[r2SCAN ΔSCF on r2SCAN+rVV10 geometries] monoclinic HfO2(001) after amination, with bridge-bonded NH2 at 3.8 nm⁻² and bridge-bonded OH at 3.8 nm⁻², surface Hf atom (bonded to 5 O and N, and to O of the adsorbate; 1.2 Å below the adsorbate-free surface's top heavy atom) beside reacted CoCp(CO)2 (turned into C7H7CoNO2 (with NH2 from the slab, on Hf)), 0.95 nm⁻² coverage (remark: its lab check passed, but had no case like this; the surface is metastable, as it has a lower form; other products may be lower; less sure for a transition metal in a compound): initial-state part of the Hf 4f7/2 shift (relative to the substrate's own line) = -0.23 eV